First-principles data

crystal & system & functional & remark & result \\
\hline
solid Os(C7H8)(C6H8) (C7H8 has SMILES Cc1ccccc1, C6H8 has SMILES C1=CCCC=C1) & molecular crystal, space group P-1, 2 formula units per primitive cell, hypothetical packing copied from the Ru analogue & r2SCAN+rVV10//rev-vdW-DF2 & the same calculation in rev-vdW-DF2 missed its lab check on differences between like compounds & E$_{sub}$ (no ZPE or thermal corrections) 110.7 kJ mol⁻¹; sublimation enthalpy ΔH$_{sub}$ at 298 K 105.0 kJ mol⁻¹ \\
Sc(acac)3(s) & molecular crystal, space group Pbca, 8 formula units per primitive cell, hypothetical packing copied from the V analogue & rev-vdW-DF2 & this method missed its lab check on differences between like compounds; this functional's sublimation energies depend on the pseudopotentials & E$_{sub}$ (no ZPE or thermal corrections) 142.3 kJ mol⁻¹; sublimation enthalpy ΔH$_{sub}$ at 298 K 137.0 kJ mol⁻¹; ΔE (crystal → unrelaxed gas-phase molecules) 150.7 kJ mol⁻¹; ΔE$_{intra}$ (crystal conformation → relaxed gas-phase conformation) -8.4 kJ mol⁻¹ \\
solid Ru(C5H4SiMe3)2 (C5H4SiMe3 has SMILES C[Si](C)(C)c1cc[cH-]c1) & molecular solid, P21/c, 2 f.u. per primitive cell, assumed isostructural with the iron analogue & rev-vdW-DF2 & this method missed its lab check on differences between like compounds; this functional's sublimation energies depend on the pseudopotentials & E$_{sub}$ (no ZPE or thermal corrections) 125.8 kJ mol⁻¹; approximate solid-to-gas enthalpy change at 298 K (static energy change − 2RT) 120.8 kJ mol⁻¹; ΔE (crystal → unrelaxed gas-phase molecules) 133.3 kJ mol⁻¹; ΔE$_{intra}$ (crystal conformation → relaxed gas-phase conformation) -7.5 kJ mol⁻¹ \\
solid W(C7H7O2)(allyl)(CO)2 (C7H7O2 has SMILES COC([O-])=C1C=CC=C1) & molecular solid, C2/c, 4 f.u. per primitive cell, assumed isostructural with the molybdenum analogue & rev-vdW-DF2 & this method missed its lab check on differences between like compounds; this functional's sublimation energies depend on the pseudopotentials & E$_{sub}$ (no ZPE or thermal corrections) 124.2 kJ mol⁻¹; approximate solid-to-gas enthalpy change at 298 K (static energy change − 2RT) 119.2 kJ mol⁻¹; ΔE (crystal → unrelaxed gas-phase molecules) 135.1 kJ mol⁻¹; ΔE$_{intra}$ (crystal conformation → relaxed gas-phase conformation) -10.9 kJ mol⁻¹ \\
solid W(C2HF2N)(CO)5 (C2HF2N has SMILES [C-]#[N+]C(F)F) & molecular crystal, space group P-1, 2 formula units per primitive cell, hypothetical packing copied from the Cr analogue & r2SCAN+rVV10//rev-vdW-DF2 & the same calculation in rev-vdW-DF2 missed its lab check on differences between like compounds & E$_{sub}$ (no ZPE or thermal corrections) 109.9 kJ mol⁻¹; sublimation enthalpy ΔH$_{sub}$ at 298 K 104.2 kJ mol⁻¹ \\
sublimation 1/4 Zn4(dmae)4(Me)4(s) → ZnC5H13NO(g) & molecular solid, space group: P42/n, formula units per primitive cell: 2 & r2SCAN+rVV10//rev-vdW-DF2 & the same calculation in rev-vdW-DF2 missed its lab check on differences between like compounds & E$_{sub}$ (no ZPE or thermal corrections) 145.2 kJ mol⁻¹; sublimation enthalpy ΔH$_{sub}$ at 298 K 140.4 kJ mol⁻¹ \\
solid Hf(C6H7N2)2(NMe2)2 (C6H7N2 has SMILES CN=c1cccc[n-]1) & molecular crystal, space group Fdd2, 2 formula units per primitive cell, hypothetical packing copied from the Ti analogue & r2SCAN+rVV10//rev-vdW-DF2 & the same calculation in rev-vdW-DF2 missed its lab check on differences between like compounds & E$_{sub}$ (no ZPE or thermal corrections) 137.3 kJ mol⁻¹; approximate solid-to-gas enthalpy change at 298 K (static energy change − 2RT) 132.4 kJ mol⁻¹ \\
solid Mn(CO)5I & molecular crystal, space group Cmcm, 2 formula units per primitive cell & r2SCAN+rVV10//rev-vdW-DF2 & the same calculation in rev-vdW-DF2 missed its lab check on differences between like compounds & E$_{sub}$ (no ZPE or thermal corrections) 81.6 kJ mol⁻¹; sublimation enthalpy ΔH$_{sub}$ at 298 K 76.8 kJ mol⁻¹ \\
solid Zn(C9H16NO2)2 (C9H16NO2 has SMILES COCCCN=C(C)C=C(C)[O-]) & molecular solid, space group: P2/c, formula units per primitive cell: 2 & rev-vdW-DF2 & this method missed its lab check on differences between like compounds; this functional's sublimation energies depend on the pseudopotentials & E$_{sub}$ (no ZPE or thermal corrections) 169.2 kJ mol⁻¹; sublimation enthalpy ΔH$_{sub}$ at 298 K 164.9 kJ mol⁻¹; ΔE (crystal → unrelaxed gas-phase molecules) 183.9 kJ mol⁻¹; ΔE$_{intra}$ (crystal conformation → relaxed gas-phase conformation) -14.7 kJ mol⁻¹ \\
the sublimation 1/2 Al2(C4H11N2)2(Me)4(s) → AlC6H17N2(g) (C4H11N2 has SMILES CC(C)(C)N[NH-]) & molecular crystal, space group Pca21, 4 formula units per primitive cell, hypothetical packing copied from the Ga analogue, an ordered model of a disordered crystal & rev-vdW-DF2 & this method missed its lab check on differences between like compounds; this functional's sublimation energies depend on the pseudopotentials & E$_{sub}$ (no ZPE or thermal corrections) 156.7 kJ mol⁻¹; approximate solid-to-gas enthalpy change at 298 K (static energy change − 2RT) 151.7 kJ mol⁻¹ \\
solid Zn(tBu)2 & orthorhombic molecular crystal, Pnma (No. 62), Z = 4 & r2SCAN+rVV10//rev-vdW-DF2 & the same calculation in rev-vdW-DF2 missed its lab check on differences between like compounds & E$_{sub}$ (no ZPE or thermal corrections) 81.4 kJ mol⁻¹; sublimation enthalpy ΔH$_{sub}$ at 298 K 77.1 kJ mol⁻¹ \\
solid Zn(C8H11N2)(tBu) (C8H11N2 has SMILES CC(C)N=Cc1ccc[n-]1) & molecular solid, space group: P21/c, formula units per primitive cell: 4 & r2SCAN-D4//rev-vdW-DF2 & the same calculation in rev-vdW-DF2 missed its lab check on differences between like compounds & E$_{sub}$ (no ZPE or thermal corrections) 108.9 kJ mol⁻¹; approximate solid-to-gas enthalpy change at 298 K (static energy change − 2RT) 104.0 kJ mol⁻¹; van der Waals (D4) contribution to the static-lattice sublimation energy 63.4 kJ mol⁻¹ \\
the sublimation Cu2(C10H19N2)2(s) → Cu2(C10H19N2)2(g) (C10H19N2 has SMILES CC(C)(C)N=C1CCC(C)(C)[N-]1) & molecular crystal, space group P21/c, 2 formula units per primitive cell & rev-vdW-DF2 & this method missed its lab check on differences between like compounds; this functional's sublimation energies depend on the pseudopotentials & E$_{sub}$ (no ZPE or thermal corrections) 155.4 kJ mol⁻¹; sublimation enthalpy ΔH$_{sub}$ at 298 K 152.4 kJ mol⁻¹; ΔE (crystal → unrelaxed gas-phase molecules) 157.5 kJ mol⁻¹; ΔE$_{intra}$ (crystal conformation → relaxed gas-phase conformation) -2.2 kJ mol⁻¹ \\
In(acac)3(s) & molecular solid, P21/c, 4 f.u. per primitive cell, assumed isostructural with the chromium analogue & rev-vdW-DF2 & this method missed its lab check on differences between like compounds; this functional's sublimation energies depend on the pseudopotentials & E$_{sub}$ (no ZPE or thermal corrections) 141.4 kJ mol⁻¹; sublimation enthalpy ΔH$_{sub}$ at 298 K 137.1 kJ mol⁻¹; ΔE (crystal → unrelaxed gas-phase molecules) 150.6 kJ mol⁻¹; ΔE$_{intra}$ (crystal conformation → relaxed gas-phase conformation) -9.3 kJ mol⁻¹ \\
sublimation Zr2(acac)2(OiPr)6(s) → Zr2(acac)2(OiPr)6(g) & molecular solid crystallizing in P$\bar{1}$, primitive cell containing 1 formula unit & PBE0-D4//rev-vdW-DF2 & the same calculation in rev-vdW-DF2 missed its lab check on differences between like compounds; the volume may be wrong, to judge by measurements & E$_{sub}$ (no ZPE or thermal corrections) 134.6 kJ mol⁻¹; sublimation enthalpy ΔH$_{sub}$ at 298 K 132.9 kJ mol⁻¹; van der Waals (D4) contribution to the static-lattice sublimation energy 168.6 kJ mol⁻¹ \\
sublimation Zn4(C5H9O)4(Et)4(s) → Zn4(C5H9O)4(Et)4(g) (C5H9O has SMILES [O-]C1CCCC1) & crystal of discrete molecules, P21, 2 f.u. per primitive cell & r2SCAN-D4//rev-vdW-DF2 & the same calculation in rev-vdW-DF2 missed its lab check on differences between like compounds & E$_{sub}$ (no ZPE or thermal corrections) 164.2 kJ mol⁻¹; approximate solid-to-gas enthalpy change at 298 K (static energy change − 2RT) 159.2 kJ mol⁻¹; van der Waals (D4) contribution to the static-lattice sublimation energy 116.3 kJ mol⁻¹ \\
sublimation of 1/2 Mo$_{2}$(O$_{2}$CCF$_{3}$)$_{4}$(s) to MoC$_{4}$F$_{6}$O$_{4}$(g) & molecular solid crystallizing in P$\bar{1}$, primitive cell containing 1 formula unit & PBE0-D4//rev-vdW-DF2 & the same calculation in rev-vdW-DF2 missed its lab check on differences between like compounds & E$_{sub}$ (no ZPE or thermal corrections) 305.5 kJ mol⁻¹; sublimation enthalpy ΔH$_{sub}$ at 298 K 297.6 kJ mol⁻¹ \\